one Ti atom on free-standing single-layer trigonal-prismatic (1H) MoS₂ with one top-face S vacancy, at 6% biaxial tensile strain was studied in rev-vdW-DF2 on r2SCAN+rVV10 geometries (remark: the same calculation in r2SCAN+rVV10 missed its lab check), where its maximum binding energy over all sites, relative to the free atom (positive = bound) equals 6.15 eV, its ETS − E_free atom for penetration through the sheet equals -4.94 eV, its ΔE_min (ref. adatom on pristine sheet) equals -2.84 eV and its energy of the penetration transition state referenced to the adatom on the pristine sheet equals -1.63 eV.
Within PBEsol on rescaled r2SCAN geometries, the P-S pair (P on Cu's site and S on Cu's site) in Cu (Fm-3m) (108-site supercell, 3.14 Å apart, on lattice sites 2.53 Å apart, sharing no host neighbours) (remark: the same calculation in r2SCAN missed its lab check on indium's pairs in Cu and Ag) is found to have an Eb (positive if bound) of 0.092 eV.
single Na atom on free-standing monolayer 1H-MoTe₂ with a single Mo vacancy was studied in r2SCAN+rVV10 (remark: this method missed its lab check), where its maximum binding energy over all sites, relative to the free atom (positive = bound) equals 2.08 eV, its ETS − E_free atom for penetration through the sheet equals -0.63 eV, its ΔE at the most stable site vs. bulk Na equals -0.95 eV, its formation energy of the pass-through transition state, referenced to bulk Na equals 0.50 eV, its ΔE_min (ref. adatom on pristine sheet) equals -0.97 eV and its energy of the penetration transition state referenced to the adatom on the pristine sheet equals 0.48 eV.
Within rev-vdW-DF2 on r2SCAN+rVV10 geometries, one Fe atom on free-standing pristine monolayer 1T-HfSe2 (remark: the same calculation in r2SCAN+rVV10 missed its lab check) is found to have a maximum binding energy over all sites, relative to the free atom (positive = bound) of 3.67 eV and an ETS − E_free atom for penetration through the sheet of -1.74 eV.
The substitutional-interstitial Co-O pair (Co on the Al site) in Al (Fm3̄m, cubic) (108 atoms in the defect-free supercell) was studied in RPBE on rescaled r2SCAN geometries (remark: not checked against measurements; takes r2SCAN's k-mesh correction, which is too large for this functional; too high if the lone guest has a lower state with a moment; may not be converged with the k-mesh), where its maximum binding energy among the configurations examined (attraction positive) equals 0.045 eV.
one Cr atom on a free-standing octahedral (1T) PtSe₂ monolayer missing one Se atom from the upper face and a nearest Se atom from the lower face was studied in RPBE on r2SCAN+rVV10 geometries (remark: the same calculation in r2SCAN+rVV10 missed its lab check; a lower state that displaces an atom of the sheet isn't counted), where its maximum binding energy over all sites, relative to the free atom (positive = bound) equals 2.85 eV and its ΔE_min (ref. adatom on pristine sheet) equals -1.72 eV.
Co adatom on a free-standing 1T-HfS₂ monolayer containing a single top-layer S vacancy was studied in RPBE on r2SCAN+rVV10 geometries (remark: the same calculation in r2SCAN+rVV10 missed its lab check), where its maximum binding energy over all sites, relative to the free atom (positive = bound) equals 3.97 eV, its ETS − E_free atom for penetration through the sheet equals -1.77 eV, its ΔE_min (ref. adatom on pristine sheet) equals -0.78 eV and its energy of the penetration transition state referenced to the adatom on the pristine sheet equals 1.42 eV.
one Na adatom on free-standing graphene with a ring vacancy, i.e. six atoms of one hexagon missing was studied in rev-vdW-DF2 on r2SCAN+rVV10 geometries (remark: the same calculation in r2SCAN+rVV10 missed its lab check), where its maximum binding energy over all sites, relative to the free atom (positive = bound) equals 3.45 eV and its ΔE_min (ref. adatom on pristine sheet) equals -2.74 eV.
one Rh atom on a free-standing octahedral (1T) HfS₂ monolayer missing one S atom from the upper face and a nearest S atom from the lower face was studied in r2SCAN+rVV10 (remark: this method missed its lab check), where its maximum binding energy over all sites, relative to the free atom (positive = bound) equals 6.74 eV, its ETS − E_free atom for penetration through the sheet equals -4.95 eV, its ΔE at the most stable site vs. bulk Rh equals -0.95 eV, its formation energy of the pass-through transition state, referenced to bulk Rh equals 0.84 eV, its ΔE_min (ref. adatom on pristine sheet) equals -2.54 eV and its energy of the penetration transition state referenced to the adatom on the pristine sheet equals -0.75 eV.
Within rev-vdW-DF2 on r2SCAN+rVV10 geometries, one Mg atom on a substrate-free InSe single layer with an isolated Se vacancy in the uppermost Se plane (remark: the same calculation in r2SCAN+rVV10 missed its lab check; a lower state that displaces an atom of the sheet isn't counted) is found to have a maximum binding energy over all sites, relative to the free atom (positive = bound) of 1.17 eV and a ΔE_min (ref. adatom on pristine sheet) of -0.82 eV.
one Li atom on free-standing monolayer 1H-MoTe2 with two Te vacancies, one in each face and as close as they can be was studied in r2SCAN+rVV10 (remark: this method missed its lab check), where its maximum binding energy over all sites, relative to the free atom (positive = bound) equals 2.35 eV, its ETS − E_free atom for penetration through the sheet equals -0.79 eV, its ΔE at the most stable site vs. bulk Li equals -0.73 eV, its formation energy of the pass-through transition state, referenced to bulk Li equals 0.83 eV, its ΔE_min (ref. adatom on pristine sheet) equals -0.86 eV and its energy of the penetration transition state referenced to the adatom on the pristine sheet equals 0.70 eV.
a single Ag atom on freestanding graphene with a double vacancy was studied in rev-vdW-DF2 on r2SCAN+rVV10 geometries (remark: the same calculation in r2SCAN+rVV10 missed its lab check), where its maximum binding energy over all sites, relative to the free atom (positive = bound) equals 2.34 eV, its ETS − E_free atom for penetration through the sheet equals -0.60 eV, its ΔE_min (ref. adatom on pristine sheet) equals -2.18 eV and its energy of the penetration transition state referenced to the adatom on the pristine sheet equals -0.43 eV.
Within HSE06+rVV10 on r2SCAN+rVV10 geometries, isolated V atom on substrate-free 1H-MoS₂ single layer with two side-by-side through-thickness S divacancies (remark: the same calculation in r2SCAN+rVV10 missed its lab check) is found to have a maximum binding energy over all sites, relative to the free atom (positive = bound) of 4.23 eV, an ETS − E_free atom for penetration through the sheet of -2.89 eV, a ΔE_min (ref. adatom on pristine sheet) of -2.22 eV and an energy of the penetration transition state referenced to the adatom on the pristine sheet of -0.88 eV.
Within r2SCAN+rVV10, Re adatom on free-standing 1H-MoS₂ monolayer with a MoS_3 vacancy cut from the upper face, one Mo removed with three of its S neighbours (remark: this method missed its lab check; a second code binds it more weakly) is found to have a maximum binding energy over all sites, relative to the free atom (positive = bound) of 8.29 eV.
Within r2SCAN+rVV10, single Ru atom on free-standing pristine h-BN monolayer (remark: this method missed its lab check) is found to have a maximum binding energy over all sites, relative to the free atom (positive = bound) of 0.89 eV and a ΔE at the most stable site vs. bulk Ru of 5.78 eV.
one Mg adatom on free-standing monolayer h-BN with a tetravacancy (one N and its three neighbours removed) whose 6 rim atoms each hold one H was studied in RPBE on r2SCAN+rVV10 geometries (remark: the same calculation in r2SCAN+rVV10 missed its lab check), where its maximum binding energy over all sites, relative to the free atom (positive = bound) equals -0.04 eV, its ETS − E_free atom for penetration through the sheet equals 2.05 eV, its ΔE_min (ref. adatom on pristine sheet) equals -0.01 eV and its energy of the penetration transition state referenced to the adatom on the pristine sheet equals 2.00 eV.
Within r2SCAN+rVV10 on rev-vdW-DF2 geometries, Ta/1H-TaS₂ free-standing monolayer with one S2 double vacancy, both S atoms of a column removed (one Ta atom) (remark: this method missed its lab check; noisy, as this method makes the sheet falsely magnetic) is found to have a maximum binding energy over all sites, relative to the free atom (positive = bound) of 7.46 eV, an ETS − E_free atom for penetration through the sheet of -5.26 eV, a ΔE_min (ref. adatom on pristine sheet) of -0.51 eV and an energy of the penetration transition state referenced to the adatom on the pristine sheet of 1.69 eV.
one In adatom on free-standing graphene with a ring vacancy, i.e. six atoms of one hexagon missing was studied in r2SCAN+rVV10 (remark: this method missed its lab check), where its maximum binding energy over all sites, relative to the free atom (positive = bound) equals 5.09 eV, its ΔE at the most stable site vs. bulk In equals -2.45 eV and its ΔE_min (ref. adatom on pristine sheet) equals -4.15 eV.
Within r2SCAN+rVV10, one Al adatom on free-standing monolayer h-BN with a tetravacancy (one N and its three neighbours removed) whose 6 rim atoms each hold one H (remark: this method missed its lab check) is found to have a maximum binding energy over all sites, relative to the free atom (positive = bound) of 0.47 eV, an ETS − E_free atom for penetration through the sheet of 0.50 eV, a ΔE at the most stable site vs. bulk Al of 3.27 eV, a formation energy of the pass-through transition state, referenced to bulk Al of 4.23 eV, a ΔE_min (ref. adatom on pristine sheet) of -0.17 eV and an energy of the penetration transition state referenced to the adatom on the pristine sheet of 0.80 eV.
free-standing h-BN monolayer with one six-membered ring removed, plus one K adatom was studied in r2SCAN+rVV10 (remark: this method missed its lab check), where its maximum binding energy over all sites, relative to the free atom (positive = bound) equals 3.37 eV, its ΔE at the most stable site vs. bulk K equals -2.44 eV and its ΔE_min (ref. adatom on pristine sheet) equals -3.17 eV.
one Au atom on free-standing graphene with a six-atom hole (one ring) was studied in RPBE on r2SCAN+rVV10 geometries (remark: the same calculation in r2SCAN+rVV10 missed its lab check), where its maximum binding energy over all sites, relative to the free atom (positive = bound) equals 5.31 eV and its ΔE_min (ref. adatom on pristine sheet) equals -5.52 eV.
Within RPBE on r2SCAN+rVV10 geometries, one In atom on free-standing monolayer 1H-MoS2 with a 21.8° tilt boundary of pentagons and heptagons, with S-S bonds (remark: the same calculation in r2SCAN+rVV10 missed its lab check) is found to have a maximum binding energy over all sites, relative to the free atom (positive = bound) of 1.76 eV, an ETS − E_free atom for penetration through the sheet of 0.68 eV, a ΔE_min (ref. adatom on pristine sheet) of -1.09 eV and an energy of the penetration transition state referenced to the adatom on the pristine sheet of 1.35 eV.
Within RPBE on r2SCAN+rVV10 geometries, one Cs atom on free-standing monolayer 1H-MoS2 with a vacancy of one Mo and all its six S neighbours (remark: the same calculation in r2SCAN+rVV10 missed its lab check; the empty opening is metastable) is found to have a maximum binding energy over all sites, relative to the free atom (positive = bound) of 3.01 eV, an ETS − E_free atom for penetration through the sheet of -1.06 eV, a ΔE_min (ref. adatom on pristine sheet) of -1.62 eV and an energy of the penetration transition state referenced to the adatom on the pristine sheet of 0.32 eV.
Ru single atom + V_S(top) in free-standing 1H-WS₂ monolayer was studied in rev-vdW-DF2 on r2SCAN+rVV10 geometries (remark: the same calculation in r2SCAN+rVV10 missed its lab check), where its maximum binding energy over all sites, relative to the free atom (positive = bound) equals 4.98 eV, its ETS − E_free atom for penetration through the sheet equals -0.32 eV, its ΔE_min (ref. adatom on pristine sheet) equals -2.11 eV and its energy of the penetration transition state referenced to the adatom on the pristine sheet equals 2.55 eV.
one In atom on suspended single-layer h-BN with a 21.8° tilt GB made of 5-7 rings, N-N bonded was studied in r2SCAN+rVV10 (remark: this method missed its lab check), where its maximum binding energy over all sites, relative to the free atom (positive = bound) equals 0.69 eV, its ETS − E_free atom for penetration through the sheet equals 3.39 eV, its ΔE at the most stable site vs. bulk In equals 1.95 eV, its formation energy of the pass-through transition state, referenced to bulk In equals 6.04 eV, its ΔE_min (ref. adatom on pristine sheet) equals -0.37 eV and its energy of the penetration transition state referenced to the adatom on the pristine sheet equals 3.71 eV.
one Cu atom on free-standing graphene with a divacancy rebuilt as three pentagons and three heptagons was studied in HSE06+rVV10 on r2SCAN+rVV10 geometries (remark: the same calculation in r2SCAN+rVV10 missed its lab check), where its maximum binding energy over all sites, relative to the free atom (positive = bound) equals 1.60 eV, its ETS − E_free atom for penetration through the sheet equals 2.54 eV, its ΔE_min (ref. adatom on pristine sheet) equals -1.35 eV and its energy of the penetration transition state referenced to the adatom on the pristine sheet equals 2.80 eV.
one Pd atom on free-standing monolayer 1H-MoS2 with O in place of one S of the upper face was studied in r2SCAN+rVV10 (remark: this method missed its lab check), where its maximum binding energy over all sites, relative to the free atom (positive = bound) equals 2.66 eV, its ΔE at the most stable site vs. bulk Pd equals 1.78 eV and its ΔE_min (ref. adatom on pristine sheet) equals -0.01 eV.
a single Cr atom on freestanding graphene with a double vacancy was studied in RPBE on r2SCAN+rVV10 geometries (remark: the same calculation in r2SCAN+rVV10 missed its lab check), where its maximum binding energy over all sites, relative to the free atom (positive = bound) equals 4.15 eV, its ETS − E_free atom for penetration through the sheet equals -3.53 eV, its ΔE_min (ref. adatom on pristine sheet) equals -4.20 eV and its energy of the penetration transition state referenced to the adatom on the pristine sheet equals -3.58 eV.
one S atom on free-standing monolayer h-BN with a single N vacancy (the relaxed defect's two sides differ, and one is called the upper) was studied in r2SCAN+rVV10 (remark: barely checked against measurements), where its E_ads at the preferred site (vs. isolated atom, > 0 if bound) equals 6.01 eV and its energy relative to an adatom on the pristine sheet (at its deepest site) equals -5.27 eV.
Within rev-vdW-DF2 on r2SCAN+rVV10 geometries, one Li atom on free-standing pristine monolayer h-BN, at 2% biaxial tension (remark: the same calculation in r2SCAN+rVV10 missed its lab check) is found to have a maximum binding energy over all sites, relative to the free atom (positive = bound) of 0.18 eV and an ETS − E_free atom for penetration through the sheet of 5.94 eV.
Within DFT-r2SCAN, the substitutional-interstitial Ti-C pair (Ti on the Ru site) in Ru (P6₃/mmc, hexagonal) (96-site supercell, pair separation 3.34 Å, 3 common host neighbors, C coordinated by 6 Ru) (remark: not checked against measurements) is found to have an Eb (positive if bound) of 0.164 eV.
Within RPBE on r2SCAN+rVV10 geometries, one Ir atom on free-standing graphene with a N-substituted C monovacancy (3 N atoms replacing the rim atoms) (remark: the same calculation in r2SCAN+rVV10 missed its lab check) is found to have a maximum binding energy over all sites, relative to the free atom (positive = bound) of 3.21 eV, an ETS − E_free atom for penetration through the sheet of -0.97 eV, a ΔE_min (ref. adatom on pristine sheet) of -2.56 eV and an energy of the penetration transition state referenced to the adatom on the pristine sheet of -0.32 eV.